Computed values

Crystal, Space group, Case, Method, Remark, Result
amorphous oxide with a metal composition of In:Ga:Zn = 1:3:2, -, "Ga atom (bonded to 4 O at 1.81 to 1.93 Å), defect-free, melt-quenched sample 3", LAK on r2SCAN geometries, such values missed their lab check; a learned potential made the glass, NQCC C_Q for Ga-71 20.6 MHz
CH3Cl adsorbed on the Mo (110) facet, -, -, detailed balance with unit sticking on r2SCAN+rVV10//rev-vdW-DF2, the same calculation in rev-vdW-DF2 missed its lab check on binding energies, log10 of the desorption rate constant in s⁻¹ at 200 °C 7.3; log10 of the desorption rate constant in s⁻¹ at 300 °C 8.7; log10 of the desorption rate constant in s⁻¹ at 400 °C 9.6
clean GaN(10-10) surface after uptake of 18.3 F atoms/nm², -, "reaction F(g) → F(surface), 0.99 nm² supercell", rev-vdW-DF2//r2SCAN+rVV10, "not checked against measurements; a rebuilt layer, which a real surface needn't reach", mean reaction energy between zero coverage and this coverage -4.26 eV
amorphous oxide with a metal composition of In:Ga:Zn = 2:2:1, -, "O atom (bonded to 1 In, 1 Ga and 2 Zn; 3.88 Å from the defect) at interstitial H (charge +1; as a hydroxyl; nearest metals In at 2.5 Å, In at 2.7 Å, In at 2.7 Å, In at 2.7 Å and Zn at 2.7 Å)", HSE06 on r2SCAN geometries, such values missed their lab check; a learned potential made the glass; includes a lasting rearrangement of the glass, ¹⁷O quadrupole coupling C_Q (eQV_zz/h) 3.36 MHz
gaseous tetracarbonylnickel (Ni(CO)4), -, "Ni atom (bonded to 4 C), one molecule in free space", r2SCAN ΔSCF on r2SCAN+rVV10 geometries, "its lab check passed, but lacked some of these elements; its calibration, in a metal, may not carry over; less sure for a transition metal in a compound", Ni 2p3/2 XPS binding energy on the vacuum scale with single-line experimental calibration 861.82 eV
gas-phase Sn–S bond cleavage in SnS⁻ yielding Sn⁻ + S, -, -, ωB97M-V//ωB97X-D3(BJ), not checked against measurements, ΔE of dissociation at 0 K 4.63 eV
"HCl attack on Ga(OH)2(H2O)–OZn(OH)(H2O)2 with rupture of the Ga–O bond in aqueous solution (molecular model of indium, gallium, zinc or tin oxides such as IGZO or ITO)", -, "explicit solvation by 3 extra waters, 1 molar etchant in preassociated form, bond from metal to entering group formed first", PBE0-D3(BJ)/SMD//B3LYP-D4, "this method missed its lab check; the metal has fewer neighbors than in many solids, so may react far more easily than its film; the metal may hold too few waters; ωB97M-V's barriers on metals are below measured ones; forms with a further bridge, which can be much lower, were left out", activation free energy at 25 °C (largest rise from the reactants or any earlier minimum) 41.8 kJ mol⁻¹; log10 of the pseudo-first-order Eyring rate constant per bond in s⁻¹ at 25 °C and 1 mol/L preassociated etchant 5.5
an adlayer of atomic H on N-terminated ε-TaN(10-11), -, 1.12 nm² cell, RPBE//rev-vdW-DF2, not checked against measurements; lies above a mixture of thinner and denser layers in rev-vdW-DF2, "ΔEf per adsorbate at 10.7 nm^-2 vs. H2(g), mean -0.53 eV"
platinum, -, substitutional iridium impurity (Ir_Pt), RPBE, the same calculation in PBEsol missed its lab check, V_rel -1.3 Å^3; slope of the defect formation energy versus biaxial strain in the (111) plane (tensile positive) 14 meV/%; strain derivative of the defect formation energy under uniaxial tension along [100] 3 meV/%
"hydroxylated monoclinic ZrO2(-111), with 4.5 bridging OH per nm²", -, "reaction O-H* + Ru(tmm)(CO)3 → O-Ru(CO)3(tmm·H)* (Ru(tmm)(CO)3 = tricarbonyl(trimethylenemethane)ruthenium) at a full inhibitor layer of trimethoxy(propyl)silane (bound by Si(nPr)(OMe)3 + H* → SiC5H13O2* + CH4O; 2.3 per nm²), less one molecule per cell,, 1.33 nm² cell", ωB97M-V//r2SCAN+rVV10, not checked against measurements, "reaction energy with the products still adsorbed, referenced to the separated reactants -0.32 eV"
cubic nickel monoaluminide, "Pm-3m, cubic", "pulled along [111] under a steady isostatic pressure of 8 GPa, otherwise free to deform, stress and strain zeroed after pressurization", r2SCAN, past the first instability in r2SCAN, Cauchy stress at 15% tensile strain 28.4 GPa; Cauchy stress at 17.5% tensile strain 29.6 GPa; Cauchy stress at 20% tensile strain 30.4 GPa; Cauchy stress at 22.5% tensile strain 30.9 GPa; Cauchy stress at 25% tensile strain 31.1 GPa; Cauchy stress at 27.5% tensile strain 31.0 GPa
Cu, Fm-3m, "Cl-P pair (Cl on Cu's site and P on Cu's site), 108-site supercell", r2SCAN, "not checked against measurements; the two sharing one site, which wasn't tried, may be lower; only an order of magnitude, with no vibrational entropy", "log₁₀ K_pair at 100 °C (dilute-limit equilibrium ratio of pair concentration to the product of isolated-solute concentrations, all per host atom) 4.1; log₁₀ K_pair at 400 °C (dilute-limit equilibrium ratio of pair concentration to the product of isolated-solute concentrations, all per host atom) 2.8"
gaseous RhMe(CO)⁻, -, "doublet, anion of: carbonyl(methyl)rhodium", ωB97X-D3(BJ), -, ZPVE 1.120 eV; lowest harmonic vibrational frequency 18 cm-1; max. harmonic vib. freq. 3033 cm-1
Mo interstitial in a-SiOCN with 11% H, -, "net charge +3, Fermi energy at midgap, cell average over ground-state sites", HSE06 on r2SCAN geometries, not checked against measurements; the glass is a bond-switching model; the glass settled further in some cells, dissolution energy with respect to a free Mo atom 1.99 eV
Si40C44H60 model of a-SiC:H at 42 at% H, -, "reaction Si-H + NH3 → Si-NH2 + H2 of one molecule with one Si-H bond, attack at Si bearing 2 H and 2 C, leaving H attached to 1 Si, one 1.49 Å bond chosen as representative", rev-vdW-DF2 on r2SCAN+rVV10 geometries, "barely checked against measurements; the glass is a bond-switching model; probably about 0.2 eV too low, to judge by coupled cluster on molecules", E(TS) − E(free molecule) − E(empty glass) 1.96 eV; barrier height from the molecule's lowest-energy configuration adjacent to the bond 1.95 eV
amorphous Ga-Zn-O with Ga:Zn = 2:1, -, "O atom (bonded to 3 Ga; to 2 Ga and 1 Zn without the defect; 1.63 Å from the defect) at an O vacancy (charge +2; the missing O was bonded to 3 Ga; nearest metals Ga at 2.0 Å, Ga at 2.2 Å, Ga at 2.4 Å, Zn at 3.1 Å and Ga at 3.1 Å)", HSE06 on r2SCAN geometries, such values missed their lab check; a learned potential made the glass, ¹⁷O quadrupole coupling C_Q (eQV_zz/h) 6.68 MHz